First-principles data

1. PtSnS2Se2, nanosheet: HSE06@PBE ionization energy 5.9 eV
2. InScO3 (C2/m): HSE06 computed band gap 4.6 eV
3. (11-20) CuPt-ordered GaP0.5As0.5 surface, slab thickness = 8.0 Å: revPBE surface energy 0.5 J/m2
4. ordered Hf0.5Zr0.5SSe (P3m1), As_S defect (next to 3 Hf), site fraction 1/8: LDA (remark: doubtful) net spin moment of the cell 0.287 μB, largest spin moment on one atom 0.079 μB
5. (11-20) ordered In0.5Ga0.5Sb surface (P3m1), slab thickness = 6.8 Å: HSE06+D3(BJ) ionization energy 5.3 eV
6. (110) manganese surface (Fm-3m), slab thickness = 5.0 Å: PBEsol (remark: doubtful) density of states within about 0.2 eV of the Fermi level 2.078 states/eV per atom
7. V2TaN3 (P-6m2), O_N defect (next to 6 V), 16.7% O-doped: PBEsol density of states within about 0.4 eV of the Fermi level 0.274 states/eV per atom
8. Hg6MgZnS6Se2 (Cm): r²SCAN mean electron effective mass 0.05 m_e
9. β-AlGaO3: PET-OMat-S (machine-learned potential) volume 10 Å³/atom
10. Zn4CdMgO6 (Cm): MACE-MPA-0 (machine-learned potential) formation energy -1.7 eV/atom
11. NbAs (I41md), (110) surface, 7.3 Å film: LDA surface energy 2.3 J/m2
12. ordered SnS0.5Se1.5 (P3m1), S_Se× defect (site 1 of 3), 24-atom cell, chemical potentials of the pure elements: PBE+D3(BJ) formation energy -0.3 eV